DFT results

PET-OMat-S (machine-learned potential) predicts that nickel indium antimonide (Ni3In2Sb2) (space group C2/m) has a volume of 18.2 Å³ per atom. PBE gives ordered GaSb0.75As0.25 (space group P-43m) a volume of 28.4 Å³ per atom.